Calculated properties

| compound | space group | case | theory | remark | result |
|---|---|---|---|---|---|
| GaN (gallium nitride) | P63mc, #186 | recoiling N atom, wurtzite lattice, 4 Ga nearest neighbours, simulation cell of 192 atoms at 0 K, initial velocity at roughly 3° to [11-20] and 38° to the direction towards a bonded neighbour, along a line passing 0.2 Å from the N atom 3.2 Å in front, a single 15.7 eV recoil event | r2SCAN molecular dynamics | - | ΔE_pot at 293.84 fs (relative to the pristine crystal) 11.20 eV |
| O-deficient, Y-doped monoclinic HfO2 (P21/c), 12.5% of cation sites holding Y and 3.12% of O sites empty for charge neutrality | - | epitaxial constraint: polar phase (001), biaxial strain +2%, orientation of lowest energy for this phase, 1 SQS, Hf28Y4O62 | r2SCAN+rVV10 | not checked against measurements | mean static dielectric constant at fixed strain 17.1; εzz(0) at fixed strain, z along the film normal, long and twofold axes perpendicular to z 19.0; ⟨ε∞⟩ 4.44; lowest principal static dielectric constant at constant strain 15.0; intermediate principal static dielectric constant at constant strain 17.3; largest principal static dielectric constant at fixed strain 19.0 |
| Os (osmium) | P63/mmc, #194 | free-standing 1.08 nm thick (0001) film, slab of 5 atomic layers, ordered F adlayer (7.7 atoms/nm²) on the top surface | r²SCAN | this method missed its lab check on elements' work functions | electron work function W, mean of the top and bottom sides 6.16 eV |
| α-cristobalite SiO2(101) with 4.9 single silanols per nm² | - | band of the antisymmetric Si-O stretch of O bonded to C and Si (mixed with the O-C stretch of CH3 bonded to O; 2 modes per cell) at the reacting site after the step O-H* + Si(nPr)(OMe)3 → O-Si(OMe)3* + C3H8, 1.6 nm² cell | rev-vdW-DF2 | the product may have lower forms | average length of the bonds undergoing the stretching vibration 1.637 angstrom |